We ran DFT-r2SCAN on Ge2Hf3SiN8 in Pm (remark: doubtful: it includes the strain energy of another functional's geometry) and found that its energy of mixing from GeSi2N4 and GeHf2N4 in the Pm structure is 34.32 meV/atom.